Computed values

When V_O× (site 1 of 3) in orthorhombic FeSO₄ (space group Pmn2₁, no. 31) (supercell of 24 atoms) is calculated with MGGAC (remark: not the ground state), the total magnetic moment per cell is 16 μB and the maximum spin magnetic moment on a single atom is 3.737 μB.

We ran r2SCAN+D3(BJ) on V_Ga× (site 3 of 7) in triclinic InGa₇TeSe₇ (space group P1, no. 1) (supercell of 32 atoms) (remark: doubtful: the moment doesn't fit the electron count, so bands are partly filled on this k-mesh) and found that its total magnetic moment per cell is 0.775 μB and its maximum spin magnetic moment on a single atom is 0.133 μB.

When Mn substituting for Zn (4-fold site) in Zn2TiO4 (space group P4322) (1 in 8) is calculated with DFT (r2SCAN), the total magnetic moment per cell is 5 μB and the maximum spin magnetic moment on a single atom is 4.140 μB.

We ran DFT (LDA) on N substituting for O (3-fold site) in NaLa2C3O9F (space group P-6m2) (1 in 27) and found that its total magnetic moment per cell is 1 μB and its maximum spin magnetic moment on a single atom is 0.829 μB.

When Se_O in rhombohedral Ca₄NiO₆ (space group R3̄c, no. 167) (substitution level 1/24) is calculated with optPBE-vdW, the total magnetic moment per cell is 2 μB and the maximum spin magnetic moment on a single atom is 0.654 μB.

When Zr substituting for Gd in RbGdTe4 (space group P4/nbm) (1 in 4) is calculated with DFT-PBEsol (remark: doubtful), the total magnetic moment per cell is 21.21 μB and the maximum spin magnetic moment on a single atom is 6.993 μB.

When In_Hf (site 1 of 2) in monoclinic Hf₂GeSiO₈ (space group C2, no. 5) (substitution level 1/4) is calculated with AM05, the total magnetic moment per cell is 1 μB and the maximum spin magnetic moment on a single atom is 0.092 μB.

When Al_Ta in wolframite-type ScTaO₄ (substitution level 1/4) is calculated with PBEsol+SOC, the total magnetic moment per cell is 1.999 μB, the maximum spin magnetic moment on a single atom is 0.570 μB and the maximum magnitude of the site-projected orbital moment is 0.004 μB.